Computed values

Sb2SeTe2, nanosheet, biaxially strained in plane by +1.5%
functional: DFT-PBEsol
directional harmonic mean hole mass ⟨1/mh*⟩⁻¹: 0.482 m₀
strain energy Es: 3.229 meV per atom
avg. in-plane σ2D (tension > 0): 1.162 N/m